{"formula": "simple cubic bismuth", "xc": "PBE+D3(BJ)", "density of states within about 0.2 eV of the Fermi energy [states/eV per atom]": 0.564, "average Fermi velocity [10⁵ m/s]": 16.42}
{"formula": "Al₂Ni", "sg": "I4/mmm, No. 139", "xc": "GGA-PBE", "density of states within about 0.2 eV of the Fermi energy [states/eV per atom]": 0.273, "average Fermi velocity [10⁵ m/s]": 7.669}
{"formula": "ZnNi₂PdSb₄", "sg": "P2/m, No. 10", "case": "+1.5% isotropic strain within the (100) plane", "xc": "GGA-PBE", "density of states within about 0.2 eV of the Fermi energy [states/eV per atom]": 0.415, "strain energy [meV/atom]": 4.336, "average in-plane stress (tensile positive) [GPa]": 2.362}
{"formula": "VWP₂Cl₂", "sg": "P6̄m2, No. 187", "xc": "GGA-PBE", "density of states within about 0.2 eV of the Fermi energy [states/eV per atom]": 0.737}
{"formula": "WNbSi₄", "sg": "Amm2, No. 38", "xc": "optB86b-vdW", "density of states within about 0.2 eV of the Fermi energy [states/eV per atom]": 0.598}
{"formula": "MoW", "sg": "Cmme, No. 67", "case": "+2% isotropic strain within the (010) plane", "xc": "GGA-PBEsol", "density of states within about 0.2 eV of the Fermi energy [states/eV per atom]": 0.572, "average Fermi velocity [10⁵ m/s]": 7.137, "strain energy [meV/atom]": 18.41, "average in-plane stress (tensile positive) [GPa]": 9.208}
{"formula": "ZrHf₃CN₃", "sg": "Pmm2, No. 25", "case": "-3% isotropic strain within the (001) plane", "xc": "GGA-PBE", "density of states within about 0.2 eV of the Fermi energy [states/eV per atom]": 0.264, "strain energy [meV/atom]": 38.44, "average in-plane stress (tensile positive) [GPa]": -17.96}
{"formula": "Cu₅Li", "sg": "P6/mmm, No. 191", "xc": "SCAN", "density of states within about 0.2 eV of the Fermi energy [states/eV per atom]": 0.278}